First-principles data

Formula  Case  Method  Remark  Ta 4f7/2 core-level binding energy (CLBE, Fermi-level reference, aligned to one measured peak) [eV]  Tantalum 4f7/2 core-electron binding energy shift (ΔCEBE) from the same level in the substrate [eV]
clean (110) surface of tantalum  surface Ta atom (bonded to H and 10 Ta, and to Si of the adsorbate; 0.1 Å above the adsorbate-free surface's top heavy atom; Ta-Ta 2.85 to 3.37 Å, Ta-adsorbate Si 2.93 Å; one of 2 alike) beside reacted Si2H6 (split into H2Si2 (on Ta) and 4 × H (on Ta)), at a coverage of 0.81/nm²  RPBE ΔSCF on r2SCAN+rVV10 geometries  its lab check passed, but had no case like this; other products may be lower  22.12  0.55